First-principles data

With LAK with a full core hole on r2SCAN geometries, we obtain for an O atom (of a hydroxyl; neighbours Zn at 2.05 Å (which has 4 O), In at 2.16 Å (6 O), In at 2.57 Å (6 O); H at 0.968 Å; 0.97 Å from the defect) at interstitial H (charge +1; as a hydroxyl; nearest metals Zn at 2.4 Å, In at 2.6 Å, In at 2.7 Å, Ga at 2.9 Å and In at 3.4 Å) in low-density amorphous InGaZnO4 (5.53 g/cm³) (broadening of 1 eV, energy axis shifted so the ZnO peak matches experiment) (remark: not checked against measurements; a learned potential made the glass; includes a lasting rearrangement of the glass) a peak cross-section of the O K-edge absorption (1st of 3 peaks) of 1.33 Mb, a peak cross-section of the O K-edge absorption (2nd of 3 peaks) of 0.77 Mb and a peak cross-section of the O K-edge absorption (3rd of 3 peaks) of 0.64 Mb.
With r2SCAN+rVV10, we obtain for an F atom (in F5Mo; bonded to Mo, and to 2 La of the surface; F-Mo 1.93 Å, F-surface La 2.84 to 2.87 Å; one of 2 alike) of reacted MoF6 (split into F5MoO (with O from the slab, on La) and F (on La)) on bare hexagonal La2O3(0001) surface (coverage = 0.83/nm2) (remark: other products may be lower) a height above the adsorbate-free surface's top heavy atom of 1.3 Å.
With transition-state theory on RPBE with PBEsol's prefactor, we obtain for a single Al adatom at an A step (with a square microfacet) of Zr(0001) (remark: the same calculation in r2SCAN+rVV10 missed its lab check on barriers; the program warned about an electronic state; the slab's magnetism may be an artefact; the prefactor is assumed, and may be tenfold off; only a scale, as the barrier is under 3 kT) a rate per path of descending the step by exchange (400 °C) of 2.1e+11 s⁻¹.
Calculations on a Zn atom (bonded to 4 O; 3.46 Å from the defect) at an O vacancy (charge 0; the missing O was bonded to 1 In, 1 Ga and 2 Zn; nearest metals In at 1.6 Å, Ga at 1.9 Å, Zn at 2.1 Å, Zn at 2.1 Å and Zn at 3.5 Å) in a-InGaZnO (In:Ga:Zn = 1:3:6) with DFT (r2SCAN) (remark: such values missed their lab check; a learned potential made the glass) yield a quadrupole coupling C_Q of ⁶⁷Zn of 18.6 MHz and a field-gradient asymmetry η of 0.79.